DFT results

HSE06 (relaxed in HSE06) predicts that an O vacancy in amorphous In-Zn oxide (In:Zn = 2:1) (168-atom sample no. 3, Fermi level at the conduction band minimum, against ½O2) (remark: a learned potential made the glass; not checked against measurements) has a site-minimum formation energy, charge 0 of 2.01 eV. r2SCAN+rVV10 gives AsH3 adsorbed on Si(100)-(2×1), with one Cl on each dimer atom (coverage 0.85 per nm², intact) a deformation energy of the surface of 0.00 eV, an adsorbate contribution to the deformation energy of 0.00 eV, an interaction energy between the deformed adsorbate and the deformed surface of -0.15 eV, an E_ads,nl (nonlocal dispersion part of the adsorption energy) of -0.10 eV, a ΔZPE_ads of 0.02 eV and a maximum harmonic frequency of the adsorbate of 2212 cm^-1. r2SCAN with semicore states gives an O atom (bonded to 2 In, 1 Ga and 1 Zn at 1.84 to 2.36 Å) in amorphous multicomponent oxide with In, Ga and Zn cations in a mole ratio of 3:1:2 (non-defective cell, melt-quench realization 2) (remark: such values missed their lab check; a learned potential made the glass) a C_Q(¹⁷O) of 3.27 MHz. ωB97X-D3(BJ) predicts that gaseous LaF⁺ (doublet, cation of: lanthanum monofluoride) has a La partial atomic charge (Hirshfeld) of 1.31 e, a F partial atomic charge (Hirshfeld) of -0.31 e, a Hirshfeld spin density on La of 1.00 and a Hirshfeld spin density on F of 0.00. RPBE//rev-vdW-DF2 gives MoF2(ad) → MoF(ad) + F(ad) on β-Mo2N(001) (Mo/N-terminated) an activation barrier relative to the adsorbed reactant of 0.51 eV. CCSD(T)//ωB97X-D3(BJ) gives NH2⁻ formation from LaH2(NH2) by gas-phase DEA with loss of neutral LaH2 (remark: not checked against measurements) a minimum energy thermochemically required for the reaction at 0 K of 3.46 eV. ωB97M-V//r2SCAN+rVV10 predicts that a full inhibitor layer of acetylacetone (enol) (bound by Hacac + OH* → C5H7O2* + H2O) on amorphous TiO2 with 4.1 OH per 100 Å² of surface (2.0 molecules per nm² in a 1.46 nm² surface cell) (remark: r2SCAN+rVV10 missed its lab check on layers' densities and losses; one patch of a glass that a learned potential made; sensitive to the site) has an average reaction energy per molecule of -0.65 eV and a ΔE_rxn for re-adsorbing the most weakly bound molecule of -0.17 eV. HSE06 on r2SCAN geometries gives an In atom (bonded to 5 O; 3.06 Å from the defect) at an O vacancy (charge 0; the missing O was bonded to 1 In and 2 Ga; nearest metals In at 1.6 Å, Ga at 1.7 Å, Ga at 2.9 Å, In at 3.1 Å and Zn at 3.4 Å) in amorphous multicomponent oxide with In, Ga and Zn cations in a mole ratio of 1:2:1 (remark: such values missed their lab check, which had only other elements; a learned potential made the glass; includes a lasting rearrangement of the glass) a QCC C_Q for In-115 of 211 MHz. RPA@PBEsol//r2SCAN+rVV10 predicts that dimethylamine (DMA) on clean Cu(111) (adsorbed as the whole molecule, 1.14 per square nanometre) (remark: this method missed its lab check) has an adsorption energy (negative if bound) of -0.78 eV. rev-vdW-DF2//r2SCAN+rVV10 predicts that trisilylamine adsorbed on bare Ge(100), with buckled dimers (p(2×2)) (adsorbed as the whole molecule, 0.78 per square nanometre) (remark: the same calculation in r2SCAN+rVV10 missed its lab check; at best metastable, as a reacted form is lower in r2SCAN+rVV10) has an adsorption energy (negative if bound) of -0.61 eV. r2SCAN + SOC + Boltzmann transport with a constant mean free path predicts that TlCu2Se2 in I4/mmm (r2SCAN structure) (remark: the same calculation in r2SCAN missed its lab check; so anisotropic that a polycrystal's value can lie far from the mean) has a n_H(295 K) from the magnitude of the mean Hall coefficient of 2.31 ×10²² cm⁻³ and a μ_H/λ at 295 K (mean free path λ in nm) of 1.19 cm² V⁻¹ s⁻¹. r²SCAN gives a Zn atom (bonded to 4 O; 3.97 Å from the defect) at an O vacancy holding one H (charge -1; as H on metal; the missing O was bonded to 1 In and 3 Zn; nearest metals Zn at 1.6 Å, Zn at 1.8 Å, In at 2.0 Å, Zn at 2.1 Å and Zn at 3.5 Å) in amorphous multicomponent oxide with In, Ga and Zn cations in a mole ratio of 1:1:4 (remark: such values missed their lab check; a learned potential made the glass; it may ionize in a larger cell; metals trap two of the electrons, and in HSE06 such forms are almost never as stable as charge +1) a ⁶⁷Zn NQCC (C_Q) of 29.4 MHz and a quadrupolar asymmetry parameter η_Q of 0.42. ωB97M-V/SMD//B3LYP-D4 with no outer waters and a literature proton hydration energy gives the aqueous protolytic equilibrium [Fe(OH)(H2O)5]²⁺ ⇄ [Fe(OH)2(H2O)4]⁺ + H⁺ (remark: this method missed its lab check; the method's mean absolute error on like measurements is 4.1 log units) a negative base-10 logarithm of the acid dissociation constant at 25 °C of -0.2 and a standard free energy of reaction (ΔG°_r, 25 °C) of -1.2 kJ mol⁻¹. rev-vdW-DF2//r2SCAN+rVV10 predicts that the etch step CH3Cl(g) → CH3 (on 1 O) + Cl (on 2 Hf) (CH3Cl breaking its C-Cl bond) on adsorbate-free m-HfO2(001) (cell area 1.06 nm²) (remark: not checked against measurements; the surface is metastable, as it has a lower form) has a binding energy of the reactant on the surface before reaction (negative if bound) of -0.76 eV and a ΔE_rxn (separated reactants → product) of -1.78 eV. scalar-relativistic r2SCAN predicts that a two-atom system of uncharged Ar and Ga in free space (spin-polarized (unrestricted), lowest state found) has a net number of unpaired electrons at 1.8 Å of 1, a net number of unpaired electrons at 2 Å of 1, a net number of unpaired electrons at 2.2 Å of 1, a net number of unpaired electrons at 2.4 Å of 1, a net number of unpaired electrons at 2.6 Å of 1 and a net number of unpaired electrons at 2.8 Å of 1. LAK ΔSCF on r2SCAN geometries gives an O atom (neighbours Ga at 1.87 Å (which has 4 O), Zn at 1.89 Å (4 O), Zn at 1.96 Å (4 O); 2.54 Å from the defect) at an O vacancy (charge 0; the missing O was bonded to 1 In and 3 Zn; nearest metals In at 1.6 Å, Zn at 1.8 Å, Zn at 2.2 Å, Zn at 2.6 Å and In at 3.2 Å) in amorphous InGaZnO4 (remark: not checked against measurements; a learned potential made the glass) an O 1s core-level shift (CLS) from the mean O binding energy in the pristine film of -0.44 eV. r2SCAN+rVV10 gives the reaction Si-O + NH3 → Si-NH2 + H-O of one molecule with one Si-O bond in Si32P4O74 model of phosphosilicate glass with one phosphorus atom per eight silicon atoms (at one 1.63 Å bond picked for a low transition state and for a low product, with the attacked Si bonded to 4 O, and the leaving O to 1 P and 1 Si at an angle of 155° to the bond) (remark: this method missed its lab check on reaction energies; the glass is a bond-switching model) a Gibbs energy of reaction Δ_rG (25 °C, all partial pressures 1 bar) of 0.22 eV, a Gibbs energy of reaction Δ_rG (400 °C, all partial pressures 1 bar) of 0.84 eV and a Gibbs energy of reaction Δ_rG (900 °C, all partial pressures 1 bar) of 1.61 eV. r²SCAN gives the complex formed by a B substitutional on Si and antisite O on the N sublattice in Si2N2O in Cmc2_1, orthorhombic (net charge 0 e) (remark: such values missed their lab check) an O 1s XPS binding energy shift from the pristine host (initial-state approximation, one atom 3.4 Å away from the defect center) of 0.10 eV, a mean initial-state N 1s binding energy shift of 2 atoms at 3.6 Å from the defect centre, relative to the pristine crystal of 0.02 eV and an O 1s XPS binding energy shift from the pristine host (initial-state approximation, one atom 3.6 Å away from the defect center) of 0.05 eV. r2SCAN+rVV10//rev-vdW-DF2 predicts that the reaction MoO(PhEt)* → MoO* + PhEt* on Mo(111) (PhEt: ethylbenzene) (remark: the same calculation in rev-vdW-DF2 missed its lab check) has an activation barrier relative to the adsorbed reactant of 0.77 eV. B2GP-PLYP-D3(BJ)//ωB97X-D3(BJ) predicts that the gas-phase dissociative electron attachment e⁻ + HfCpBr2 → HfCpBr + Br⁻ (remark: not checked against measurements; a ground state's spin is unsure) has a minimum energy thermochemically required for the reaction at 0 K of 1.45 eV. r2SCAN on r2SCAN+rVV10 geometries predicts that a Mo atom (in Cl3MoO; bonded to O and 3 Cl, and to 3 Al of the surface) of the adsorbed product of the step MoOCl4 → MoOCl3* + Cl* on clean Al(111) surface (θ = 0.91 nm⁻²) (remark: the product may have lower forms) has a ground-state partial charge on Mo from Bader analysis of 0.89 e, a final-state partial charge on Mo from Bader analysis, including the charge of the core hole of 0.63 e and a change in adsorbate Bader electron population from the ground state to the core-hole state (overestimates electron transfer) of 1.05. ωB97M-V//ωB97X-D3(BJ) gives gaseous AlMe(OtBu) (name: (tert-butoxo)(methyl)aluminium) a proportion of Al 3s character in the extra electron's orbital in the optimised anion structure of 37 %, a proportion of Al 3p character in the extra electron's orbital in the optimised anion structure of 29 %, a proportion of C 2p character in the extra electron's orbital in the optimised anion structure of 11 %, a proportion of O 2p character in the extra electron's orbital in the optimised anion structure of 6 %, a weight of the relaxed anion's excess-electron orbital outside the span of the occupied free-atom shells of 9 % and a root-mean-square radius of the excess electron's orbital at the optimized anion geometry of 2.2 Å. r2SCAN ΔSCF on HSE06 geometries gives an O atom (bonded to 3 Hf at 2.08 to 2.10 Å; 5.4 Å into the amorphous HfO2 from the interface) in a stack of amorphous HfO2 on amorphous InGaZn4O7 (remark: atoms' shifts narrowly missed their lab check; one small model of the interface; includes this model's interface dipole) a core-level shift (CLS) of O 1s from its mean binding energy at interior sites of the amorphous InGaZn4O7 of -0.44 eV. HISS gives the complex formed by a Cl substitutional on C and the C vacancy in 4H-SiC (on two quasi-cubic C lattice sites, total spin moment 0 μB in the +3 charge state and 1 μB in the +2 charge state, a metastable rather than ground state in the +3 charge state) (remark: such values missed their lab check) a FWHM at 0 K of the luminescence from electron capture by a centre of charge +3 of 0.41 eV and an emission FWHM at 0 K for hole capture in charge state +2 of 0.41 eV. ωB97M-V/SMD//B3LYP-D4 with no outer waters predicts that the solution-phase equilibrium C2H8N2 + [Mn(H2O)6]²⁺ ⇌ [Mn(C2H8N2)(H2O)4]²⁺ + 2 H2O (solvent: water) (ligand, in any protonation state: ethylenediamine) (remark: this method missed its lab check; the method's mean absolute error on like measurements is 8.1 log units) has a log stability constant (log₁₀ K) at 25 °C of 8.7 and a standard free energy of reaction (ΔG°_r, 25 °C) of -49.6 kJ mol⁻¹. r2SCAN ΔSCF on r2SCAN+rVV10 geometries predicts that a C atom (bonded to 3 H and S) of intact adsorbed MeSO3H on bare Ru(0001) (coverage 0.99 per nm²) (remark: its lab check passed, but had no case like this; at best metastable, as a reacted form is lower; the hole is probably overscreened in this small cell; a charge-transfer final state, so the main line may lie higher) has a binding energy of the C 1s photoemission line (zero at the Fermi level, calibrated using one measured line) of 287.02 eV. optB86b-vdW on r2SCAN geometries predicts that vacancy-mediated Mn diffusion in ZrN in Fm-3m, cubic (on the N sublattice, in a pair with one N vacancy) (remark: the same calculation in r2SCAN missed its lab check) has an activation energy of diffusion at a fixed vacancy concentration of 2.44 eV. DFT-LDA predicts that perovskite-phase CaTiO3 ((001) film clamped to the lattice of SrRuO3, space group Pmn21, pseudocubic axes a ≤ b, single domain at 0 K and fixed strain) (remark: the same calculation in r2SCAN+rVV10 missed its lab check; the cell is polar, so this may be a frozen ferroelectric's response; r2SCAN+rVV10 overestimates undoped CaTiO3's permittivity) has an average static dielectric constant of 62.3, an out-of-plane static dielectric constant of 60.6, a zero-frequency relative permittivity along a of 63.2, a static κ along the b axis of 63.2 and a static dielectric constant along c of 60.6. HSE gives a Li substitutional on Al in alpha-Al2O3 a maximum stable charge state of 1 e and a lowest stable charge state q of -2 e. r²SCAN predicts that a Zn atom (bonded to 4 O and 1 H; to 4 O without the defect; 1.87 Å from the defect) at an O vacancy holding one H (charge -1; as H on metal; the missing O was bonded to 1 Ga and 2 Zn; nearest metals Zn at 1.6 Å, Zn at 1.9 Å, Ga at 2.0 Å, Zn at 2.9 Å and Ga at 3.3 Å) in amorphous multicomponent oxide with In, Ga and Zn cations in a mole ratio of 1:1:2 (remark: not checked against measurements; a learned potential made the glass; it may ionize in a larger cell; metals trap two of the electrons, and in HSE06 such forms are almost never as stable as charge +1; without the cell's charged background, about 0.2 eV higher per unit of positive charge; with the core hole its sign may differ) has a Zn 1s binding energy shift in the initial-state approximation, relative to the Zn mean in the pristine film of -0.04 eV and an initial-state contribution to the Zn 1s binding energy shift, referenced to the same atom with no defect present of 0.19 eV. r²SCAN predicts that a Zn atom (bonded to 4 O; 3.82 Å from the defect) at interstitial H (charge -1; as a hydroxyl; nearest metals Zn at 2.3 Å, Zn at 2.4 Å, Zn at 2.5 Å, In at 2.8 Å and Zn at 3.0 Å) in amorphous In-Zn oxide (In:Zn = 1:2) (remark: not checked against measurements; a learned potential made the glass; metals trap two of the electrons, and in HSE06 such forms are almost never as stable as charge +1; without the cell's charged background, about 0.2 eV higher per unit of positive charge; with the core hole its sign may differ) has a Zn 1s binding energy shift in the initial-state approximation, relative to the Zn mean in the pristine film of -0.14 eV and an initial-state contribution to the Zn 1s binding energy shift, referenced to the same atom with no defect present of -0.26 eV. LAK on r2SCAN geometries predicts that an O atom (bonded to 4 In; 3.99 Å from the defect) at interstitial H (charge +1; as a hydroxyl; nearest metals In at 2.6 Å, In at 2.7 Å, In at 2.9 Å, In at 3.0 Å and In at 3.2 Å) in amorphous indium zinc oxide with an atomic In:Zn ratio of 5:1 (remark: such values missed their lab check; a learned potential made the glass) has a C_Q(¹⁷O) of 2.34 MHz.